Computed values

Formula & Symmetry & Method & Result \\
\hline
rhombohedral ordered AlP0.5As0.5 & R-3m & r2SCAN & compression modulus 99 GPa \\
tetragonal Sc2AlN3 & I4/mmm & PET-OMAD-S (machine-learned potential) & Hill shear modulus 166.0 GPa; isotropic Young's modulus in the Voigt–Reuss–Hill (VRH) scheme 393.4 GPa; C11 433.1 GPa; C12 61.98 GPa; C13 121.1 GPa; C33 396.9 GPa \\